| compound | symmetry | theory | DOS within ~0.2 eV of EF [states/eV per atom] |
|---|---|---|---|
| Zr3NbN4 | I4/mmm | HISS | 0.320 |